Crystal & Space group & Case & Method & Ionization potential [eV] \\
\hline
AgPbSeF & P4/nmm & (101) surface, 11.2 Å film & DFT-PBEsol & 5.01 \\